DFT results

We ran r2SCAN+rVV10 on a Cl atom (in Cl2HSi; bonded to Si; accepting an H bond from O; one of 2 alike) of reacted SiHCl3 (split into Cl2HSi (on O) and Cl (on La)) on hydroxylated hexagonal La₂O₃(0001) surface at a coverage of 10.0 OH nm⁻² (at a coverage of 0.83/nm²) (remark: one of several forms of this termination; the surface is metastable, as it has a lower form; other products may be lower) and found that its bond length Cl-Si is 2.06 Å, its hydrogen-bond length from H to its acceptor (accepted from O) is 2.42 Å and its height above the adsorbate-free surface's top heavy atom is 2.6 Å. We ran r2SCAN+rVV10 on a Cl atom (bonded to Si of the surface) of reacted SiMe3Cl (split into C3H9Si (on N) and Cl (on Si)) on bare β-Si3N4(10-10) (coverage 0.76 per nm²) (remark: other products may be lower) and found that its bond length Cl-Si (to the surface) is 2.05 Å and its height above the adsorbate-free surface's top heavy atom is 2.4 Å. We ran r2SCAN+rVV10 on a Cl atom (bonded to Si) of intact adsorbed SiH2Cl2 on hydroxylated monoclinic ZrO₂(-111) surface (4.5 bridging OH/nm²) (at a coverage of 0.75/nm²) (remark: at best metastable, as a reacted form is lower; a bond of the surface opens) and found that its bond length Cl-Si is 2.14 Å and its height above the adsorbate-free surface's top heavy atom is 2.8 Å. When a surface Cl atom (bonded to Si of the adsorbate; 2.3 Å above the adsorbate-free surface's top heavy atom) beside reacted SiH3(NiPr2) (split into C6H16ClNSi (with Cl from the slab, with no bond to the surface) and H (on Ge)) on Si₀.₅Ge₀.₅(100)-(2×1):Cl with one Cl per dimer atom (at a coverage of 0.82/nm²) is calculated with r2SCAN+rVV10 (remark: one random arrangement of the alloy; other products may be lower), the bond length Cl-Si (to the adsorbate) is 2.09 Å.